Simulation summary

hydroxylated hexagonal La2O3(0001), with 10.0 OH per nm², band of the bend of OH bonded to two La (mixed with the bend of OH bonded to three La; the 2nd highest in wavenumber of 3 such; one mode per cell) at the reacting site before the step O-H* + HfCl4 → O-HfCl3* + HCl, 1.2 nm² cell; r2SCAN+rVV10 (remark: such values missed their lab check in r2SCAN+rVV10; one of several forms of this termination); wave number (harmonic) 631 cm^-1; vibrational wavenumber in the harmonic approximation with hydrogen exchanged for deuterium 466 cm^-1
beta-silicon nitride (P63/m), Bi substitutional on Si (BiSi), charge -2, spin 1/2, about Cs symmetry, nucleus: N with 3 Si at 1.73 to 1.77 Å, 3.06 Å from the atom with the most spin, mean of 2 alike; DFT-HSE06; principal component of A(¹⁴N) with the smallest absolute value 5.04 MHz; principal component of A(¹⁴N) with the second-largest magnitude 5.06 MHz; largest-magnitude principal component of the nitrogen-14 hyperfine interaction 8.67 MHz; core contribution to A_iso(¹⁴N) -1.03 MHz
amorphous Ga-Zn oxide (Ga:Zn = 1:2), O atom (bonded to 1 Ga and 3 Zn; 3.72 Å from the defect) at an O vacancy holding one H (charge -1; as H on metal; the missing O was bonded to 1 Ga and 3 Zn; nearest metals Zn at 1.7 Å, Ga at 1.9 Å, Zn at 1.9 Å, Zn at 2.0 Å and Zn at 3.5 Å); DFT-r2SCAN (remark: not checked against measurements; a learned potential made the glass; it may ionize in a larger cell; metals trap two of the electrons, and in HSE06 such forms are almost never as stable as charge +1; without the cell's charged background, about 0.2 eV higher per unit of positive charge; with the core hole its sign may differ); initial-state chemical shift of the O 1s binding energy from its mean in the defect-free film 0.22 eV; initial-state O 1s core-level shift (CLS) from the same atom's binding energy in the pristine structure -0.06 eV
pristine (100)-oriented Si0.5Ge0.5 surface with p(2×2)-ordered asymmetric dimers, one impact of a neutral 50 eV Ar atom, incident at 55° from the normal, on a line that passes 1.65 Å from Ge at the top and 1.99 Å from Ge 1.5 Å below the top, slab at 0 K, at the moment of the greatest force on the projectile; r2SCAN molecular dynamics (remark: one trajectory, not a mean); force acting on the projectile 26.6 eV/Å; rNN(projectile–Si) 1.63 Å; depth of the projectile relative to the highest host atom (positive below, negative above) -0.51 Å; projectile kinetic energy 35.87 eV